{"compound": "β-Ga₂O₃", "space_group": "C2/m, No. 12", "system": "antimony incorporated on the gallium sublattice, charge +1, spin 1/2, on the Ga site with 6 O at a mean 2.00 Å, about Cs symmetry, nucleus: Sb with 6 O at 2.05 to 2.17 Å, part of the defect and with the most spin", "method": "r2SCAN on HSE06 geometries", "remark": "this charge is never the stable one; the isotropic part lacks core polarization; in a test radical the isotropic part was over 25% off the all-electron value", "isotropic ¹²¹Sb hyperfine coupling a [MHz]": 16075, "axial ¹²¹Sb hyperfine coupling b (A∥ = a + 2b) [MHz]": 7.91}